Within TASK, missing O atom near the interface of amorphous ZrO2 with amorphous Al2O3 (0.1 Å into the amorphous Al2O3 from interface 1, at a site bonded to 2 Al + 1 Zr) (remark: one site in one model; shallow levels aren't counted; includes a wider rearrangement of the stack; a lower structure may be missing) is found to have an equilibrium charge state for E_F = E_VBM of a-ZrO2 of 2 e and a stable charge state at the CBM of amorphous ZrO2 of -1 e.